First-principles data

Q: What does r2SCAN+SOC give for a neutral Pd-on-Ti antisite (site 1 of 2) in Ti2Pt3Pd3 (P63/mmc) (48-atom cell)?
A: The electronic DOS in a window of about ±0.4 eV centered on the Fermi energy is 0.487 states/eV per atom.

Q: What does PBEsol give for MgLa2YN (P4/mmm)?
A: The electronic DOS in a window of about ±0.4 eV centered on the Fermi energy is 0.834 states/eV per atom.

Q: What does HSE06 give for Ti4Ta4C7N (I-42m) (middle pair)?
A: The electronic DOS in a window of about ±0.4 eV centered on the Fermi energy is 0.241 states/eV per atom.

Task: estimate the r2SCAN result for a substitutional Co impurity at the Cr site (Co_Cr) (site 2 of 3) in Cr2Se3 (P-31c) (substituted fraction x = 1/16).
Answer: electronic DOS in a window of about ±0.4 eV centered on the Fermi energy 0.217 states/eV per atom, spin polarization around the Fermi energy 72.74 % and maximum site-projected spin moment 3.154 μB

Task: estimate the r2SCAN result for neutral antisite Ta on the Nb sublattice (Ta_Nb) in Nb2Ta6CN3 (P2/m) (24-atom simulation cell).
Answer: electronic DOS in a window of about ±0.4 eV centered on the Fermi energy 0.396 states/eV per atom

Task: estimate the PBEsol result for a neutral vacancy on the Au sublattice (V_Au) in AlAuNb (I4mm) (27-atom simulation cell).
Answer: electronic DOS in a window of about ±0.4 eV centered on the Fermi energy 0.486 states/eV per atom

Q: What does optB88-vdW give for Cd substituting for Mg in MgLa2Pd3As4 (P-4m2) (1 in 4)?
A: The electronic DOS in a window of about ±0.4 eV centered on the Fermi energy is 0.342 states/eV per atom.

Task: estimate the r2SCAN result for a substitutional Ru impurity at the Rh site (Ru_Rh) in Zn3Cu2Rh2 (R-3m) (Ru doping level: 12.5%).
Answer: electronic DOS in a window of about ±0.4 eV centered on the Fermi energy 0.513 states/eV per atom